Computed values

compound & space group & case & functional & result \\
\hline
calcium magnesium telluride Ca2MgTe3 & Immm, no. 71 & - & HSE06 & theoretical Eg (direct) 2.744 eV; direction-averaged hole mass mh (harmonic mean) 0.344 m_e \\
Ga2GeO5 & Pnnm & at 5 GPa & optPBE-vdW & theoretical Eg (direct) 2.741 eV \\
B7N3P3As & Imm2 & +0.8% uniaxial strain along [001] & HSE06 & theoretical Eg (direct) 1.219 eV \\
Cs2AuSb & Cmcm & - & PBEsol & theoretical Eg (direct) 1.211 eV \\
CaZnCdTeO6 & R3 & - & B3PW91 & theoretical Eg (direct) 3.904 eV; median energy of optical excitations 11.09 eV \\
Mg2PbSe2Te & Cmc21, no. 36 & on the lattice of Mg2CdSe2Te & PBE0 & theoretical Eg (direct) 3.372 eV \\
ordered Ga0.5Al0.375In0.125As0.75Sb0.25 & Cm, no. 8 & -1.2% uniaxial strain along [100] & HSE06 & theoretical Eg (direct) 0.905 eV; direction-averaged hole mass mh (harmonic mean) 0.170 m_e; strain energy 1.245 meV per atom; uniaxial stress (+ tensile, − compressive) -1.265 GPa \\
C4H12Br6O4Ta2 & P-1, no. 2 & -1.5% biaxial strain in the (001) plane & r2SCAN+D3(BJ) & theoretical Eg (direct) 2.875 eV \\
Al3BNP3 & Cm, no. 8 & +2% biaxial strain in the (010) plane & r²SCAN & theoretical Eg (direct) 0.266 eV \\
ordered Cs0.5Rb0.5VN2 & F-43m, no. 216 & - & MS-PBEl & theoretical Eg (direct) 0.732 eV \\
CuAgAl2S3Te & Cm, no. 8 & - & vdW-DF & theoretical Eg (direct) 1.245 eV \\
ordered Pb3Mo0.5W1.5O9 & R3, no. 146 & - & HSE06 & theoretical Eg (direct) 3.802 eV \\